First-principles data

Ta5Ge3 (I4/mcm), (101) surface by the study of adsorption in BEEF-vdW (on RPBE's structures) => spread of the adsorption energy of H over BEEF-vdW's ensemble 0.07 eV
trigonal NiAuIn2 (P-3m1), (10-10) slab by the study of adsorption in BEEF-vdW (on RPBE's structures) => spread of the adsorption energy of H over BEEF-vdW's ensemble 0.10 eV, spread of the adsorption energy of O over BEEF-vdW's ensemble 0.31 eV, spread of the adsorption energy of H less that of O over BEEF-vdW's ensemble 0.31 eV
tetragonal CoPt8 (I4/mmm), (301) slab by the study of adsorption in BEEF-vdW (on RPBE's structures) => spread of the adsorption energy of H over BEEF-vdW's ensemble 0.07 eV, spread of the adsorption energy of S over BEEF-vdW's ensemble 0.24 eV, spread of the adsorption energy of H less that of S over BEEF-vdW's ensemble 0.21 eV
hexagonal ZrBeB (P-6m2), (10-11) slab by the study of adsorption in BEEF-vdW (on RPBE's structures) => spread of the adsorption energy of H over BEEF-vdW's ensemble 0.09 eV, spread of the adsorption energy of CO over BEEF-vdW's ensemble 0.20 eV, spread of the adsorption energy of H less that of CO over BEEF-vdW's ensemble 0.21 eV
hexagonal Zr5InBi3 (P6_3/mcm), (10-10) slab by the study of adsorption in BEEF-vdW (on RPBE's structures) => spread of the adsorption energy of H over BEEF-vdW's ensemble 0.08 eV
cubic HfTaRe2 (Fm-3m), (110) slab by the study of adsorption in BEEF-vdW (on RPBE's structures) => spread of the adsorption energy of H over BEEF-vdW's ensemble 0.05 eV
VMo4Si3 (I4/mcm), (001) surface by the study of adsorption in BEEF-vdW (on RPBE's structures) => spread of the adsorption energy of H over BEEF-vdW's ensemble 0.06 eV, spread of the adsorption energy of Cl over BEEF-vdW's ensemble 0.13 eV, spread of the adsorption energy of H less that of Cl over BEEF-vdW's ensemble 0.12 eV
C40 TaSi2 (P6422), (0001) surface by the study of adsorption in BEEF-vdW (on RPBE's structures) => spread of the adsorption energy of H over BEEF-vdW's ensemble 0.18 eV, spread of the adsorption energy of CO over BEEF-vdW's ensemble 0.11 eV, spread of the adsorption energy of H less that of CO over BEEF-vdW's ensemble 0.17 eV
SrNi2Sb2 (I4/mmm), (114) surface by the study of adsorption in BEEF-vdW (on RPBE's structures) => spread of the adsorption energy of H over BEEF-vdW's ensemble 0.13 eV, spread of the adsorption energy of S over BEEF-vdW's ensemble 0.21 eV, spread of the adsorption energy of H less that of S over BEEF-vdW's ensemble 0.24 eV
VNiAl (Cmcm), (010) surface by the study of adsorption in BEEF-vdW (on RPBE's structures) => spread of the adsorption energy of H over BEEF-vdW's ensemble 0.07 eV, spread of the adsorption energy of OH over BEEF-vdW's ensemble 0.24 eV, spread of the adsorption energy of H less that of OH over BEEF-vdW's ensemble 0.26 eV
hexagonal Nb3S4 (P6_3/m), (10-10) slab by the study of adsorption in BEEF-vdW (on RPBE's structures) => spread of the adsorption energy of H over BEEF-vdW's ensemble 0.09 eV, spread of the adsorption energy of CO over BEEF-vdW's ensemble 0.16 eV, spread of the adsorption energy of H less that of CO over BEEF-vdW's ensemble 0.13 eV
orthorhombic V3GaC (Cmcm), (130) slab by the study of adsorption in BEEF-vdW (on RPBE's structures) => spread of the adsorption energy of H over BEEF-vdW's ensemble 0.07 eV
Cr3Si-type Zr3Hg, (100) slab, slab: large by the study of adsorption in BEEF-vdW (on RPBE's structures) => spread of the adsorption energy of H over BEEF-vdW's ensemble 0.08 eV
Nb2InC MAX phase, (0001) slab by the study of adsorption in BEEF-vdW (on RPBE's structures) => spread of the adsorption energy of H over BEEF-vdW's ensemble 0.08 eV, spread of the adsorption energy of OH over BEEF-vdW's ensemble 0.30 eV, spread of the adsorption energy of H less that of OH over BEEF-vdW's ensemble 0.24 eV
hexagonal PaPt3 (P6_3/mmc), (0001) slab, slab: large by the study of adsorption in BEEF-vdW (on RPBE's structures) => spread of the adsorption energy of H over BEEF-vdW's ensemble 0.11 eV, spread of the adsorption energy of S over BEEF-vdW's ensemble 0.25 eV, spread of the adsorption energy of H less that of S over BEEF-vdW's ensemble 0.21 eV
cubic FeIr3 (Pm-3m), (111) slab by the study of adsorption in BEEF-vdW (on RPBE's structures) => spread of the adsorption energy of H over BEEF-vdW's ensemble 0.09 eV, spread of the adsorption energy of O over BEEF-vdW's ensemble 0.15 eV, spread of the adsorption energy of H less that of O over BEEF-vdW's ensemble 0.12 eV
orthorhombic Ti4NiSi4 (Pnma), (021) slab, slab: large by the study of adsorption in BEEF-vdW (on RPBE's structures) => spread of the adsorption energy of H over BEEF-vdW's ensemble 0.08 eV, spread of the adsorption energy of OH over BEEF-vdW's ensemble 0.22 eV, spread of the adsorption energy of H less that of OH over BEEF-vdW's ensemble 0.16 eV
Sc3Ti5N8 (R-3m), (01-12) surface by the study of adsorption in BEEF-vdW (on RPBE's structures) => spread of the adsorption energy of H over BEEF-vdW's ensemble 0.22 eV
orthorhombic Cu2GeS3 (Imm2), (010) slab by the study of adsorption in BEEF-vdW (on RPBE's structures) => spread of the adsorption energy of H over BEEF-vdW's ensemble 0.28 eV
Zr3Ir5Be2 (P4/mbm), (311) surface, slab: large by the study of adsorption in BEEF-vdW (on RPBE's structures) => spread of the adsorption energy of H over BEEF-vdW's ensemble 0.06 eV
trigonal TiCrAs2 (P-3m1), (10-10) slab by the study of adsorption in BEEF-vdW (on RPBE's structures) => spread of the adsorption energy of H over BEEF-vdW's ensemble 0.16 eV, spread of the adsorption energy of O over BEEF-vdW's ensemble 0.32 eV, spread of the adsorption energy of H less that of O over BEEF-vdW's ensemble 0.21 eV
orthorhombic ZrIrCu (Cmcm), (130) slab by the study of adsorption in BEEF-vdW (on RPBE's structures) => spread of the adsorption energy of H over BEEF-vdW's ensemble 0.09 eV
Co2Ni7 (P-31m), (0001) surface by the study of adsorption in BEEF-vdW (on RPBE's structures) => spread of the adsorption energy of H over BEEF-vdW's ensemble 0.08 eV, spread of the adsorption energy of S over BEEF-vdW's ensemble 0.17 eV, spread of the adsorption energy of H less that of S over BEEF-vdW's ensemble 0.13 eV
Li2Au4In3 (C2/m), (001) surface by the study of adsorption in BEEF-vdW (on RPBE's structures) => spread of the adsorption energy of H over BEEF-vdW's ensemble 0.09 eV, spread of the adsorption energy of Cl over BEEF-vdW's ensemble 0.12 eV, spread of the adsorption energy of H less that of Cl over BEEF-vdW's ensemble 0.15 eV